Simulation summary

Mg_Ga-V_P in GaP (charge +1, spin 1/2, about C3v symmetry, nucleus: Ga with 4 P at 2.36 to 2.39 Å, 3.67 Å from the atom with the most spin, mean of 3 alike) was studied in PBEsol on HSE06 geometries (remark: this charge is never the stable one; the isotropic part lacks core polarization), where its ⁶⁹Ga isotropic hyperfine coupling equals 11.5 MHz and its Ga-69 dipolar hyperfine constant A_dip (A∥ = A_iso + 2A_dip) equals 1.56 MHz.
Within HSE, Al_Ga-Ca_Ga in monoclinic Ga₂O₃ (charge +1, spin 1, on the Ga site with 6 O at a mean 2.00 Å and the Ga site with 6 O at a mean 2.00 Å, about C1 symmetry, nucleus: Ga with 4 O at 1.80 to 1.92 Å, 3.86 Å from the atom with the most spin) (remark: the isotropic part lacks core polarization) is found to have a ⁶⁹Ga isotropic hyperfine coupling of -36.6 MHz and a Ga-69 dipolar hyperfine constant A_dip (A∥ = A_iso + 2A_dip) of 0.94 MHz.
Mn on Ga's site next to a vacancy of Ga in wurtzite GaN [P63mc] (charge +2, spin 5/2, about Cs symmetry, nucleus: Ga with 4 N at 1.93 to 1.94 Å, 4.53 Å from the atom with the most spin, mean of 2 alike) was studied in HSE (remark: a state with opposed spins is lower; the ground state is unsure; the isotropic part lacks core polarization), where its ⁶⁹Ga isotropic hyperfine coupling equals -21.2 MHz and its Ga-69 dipolar hyperfine constant A_dip (A∥ = A_iso + 2A_dip) equals -0.17 MHz.
Substitutional vanadium on the gallium site in GaAs (charge -1, spin 3/2, about C3v symmetry, nucleus: Ga with 4 As at 2.44 to 2.47 Å, 3.98 Å from the atom with the most spin, mean of 6 alike) was studied in r²SCAN on HSE06 geometries (remark: the isotropic part lacks core polarization; in a test radical the isotropic part was over 25% off the all-electron value), where its ⁶⁹Ga isotropic hyperfine coupling equals 39.6 MHz and its Ga-69 dipolar hyperfine constant A_dip (A∥ = A_iso + 2A_dip) equals 0.87 MHz.
Within HSE, Ga_Si-Naᵢ in α-quartz SiO₂ (charge +1, spin 1/2, about C1 symmetry, nucleus: Ga with 4 O at 1.75 to 1.97 Å, part of the defect, 1.97 Å from the atom with the most spin) (remark: HSE06, which gave the structure, may spread the hole too far; the isotropic part lacks core polarization) is found to have a ⁶⁹Ga isotropic hyperfine coupling of -60.8 MHz and a Ga-69 dipolar hyperfine constant A_dip (A∥ = A_iso + 2A_dip) of -1.40 MHz.
Ga on Al's site next to a vacancy of N in wurtzite AlN [P63mc] (charge 0, spin 1/2, about C1 symmetry, nucleus: Ga with 3 N at 1.97 to 2.00 Å, part of the defect and with the most spin) was studied in DD-PBE0 on HSE06 geometries (remark: the isotropic part lacks core polarization), where its ⁶⁹Ga isotropic hyperfine coupling equals 1967 MHz and its Ga-69 dipolar hyperfine constant A_dip (A∥ = A_iso + 2A_dip) equals 55.7 MHz.